Calculated properties

SiMe2(NMe2)2 adsorbed on bare rutile SnO2(110), coverage 0.78 per nm², reacted: split into SiC4H12N (on O) and C2H6N (on Sn), 1 Si-N bond opened; rev-vdW-DF2//r²SCAN+rVV10 (remark: not checked against measurements; depends on the slab's thickness; other products may be lower); reactive chemisorption energy, gas-phase reference (negative = exothermic) -2.37 eV
trimethylgallium adsorbed on clean AlN(10-10), coverage 1.08 per nm², reacted: split into GaCH3 (on Al and N) and 2 × CH3 (on Al), 2 Ga-C bonds opened; r²SCAN+rVV10 (remark: not checked against measurements; other products may be lower); reactive chemisorption energy, gas-phase reference (negative = exothermic) -2.61 eV
SiH2Cl2 on Ir(111) bearing a (2×2) quarter layer of O at fcc sites, coverage 0.98 per nm², reacted: split into SiHCl (on Ir and O), OH (with O from the surface, unbound) and Cl (on Ir), 1 Si-H and 1 Si-Cl bonds opened; r²SCAN+rVV10 (remark: not checked against measurements; other products may be lower); reactive chemisorption energy, gas-phase reference (negative = exothermic) -3.30 eV
AlMe2(OiPr) adsorbed on bare CoSi2(111), ending in a Si-Co-Si trilayer, coverage 0.91 per nm², reacted: split into AlC4H10O (on Co and Si) and CH3 (on Si), 1 Al-C bond opened; r²SCAN+rVV10 (remark: not checked against measurements; counts from the monomer, though the vapour can be largely dimers; other products may be lower); reactive chemisorption energy, gas-phase reference (negative = exothermic) -3.21 eV